Simulation summary

Task: estimate the HSE06 result for trigonal GeSi7O16 in P3_121.
Answer: theoretical band gap 7.24 eV

Task: estimate the r2SCAN result for monoclinic Sc8MgC5 in C2/m.
Answer: theoretical band gap 0.00 eV